First-principles data

crystal	space group	method	ΔHf [eV atom⁻¹]	experiment
L12 CoNi3	Pm-3m	DFT (r2SCAN)	0.03	-
In2Te3Se2	C2/m	r²SCAN+rVV10	-0.40	-
Al₃La₂O₆N	P4̄2₁m	DFT (r2SCAN)	-3.21	-
Au₂NiO₄	I4/mmm	r²SCAN+U	-0.37	-
kagome Fe3Sn2	R-3m	DFT (r2SCAN)	0.07	-
Cr₃Te₄	Pm3̄m	DFT (r2SCAN)	-0.25	-
PaBO₄	I4₁/amd	DFT (r2SCAN)	-3.29	-
Ni4SiB	Pnma	DFT (r2SCAN)	-0.40	-
CaAu2	Fd-3m	DFT (r2SCAN)	-0.64	-
Hf₂YCaN₄	R3̄m	DFT (r2SCAN)	-1.93	-
ZnCdTe₂	I4̄2d	r²SCAN+rVV10	-0.52	-
GaHg₂NaTe₄	I4̄2m	HSE06+D3	-0.40	-
Os₂BaAs₂	I4/mmm	revTPSS	-0.35	-
TaO₅As	C2	r²SCANh	-2.22	-
ScI₃	R3̄c	DFT (r2SCAN)	-1.35	ScI3 (R-3): formation enthalpy = -531.7 kJ/mol (298 K)
AlAgGe₂As₄	I4̄	DFT (r2SCAN)	-0.13	-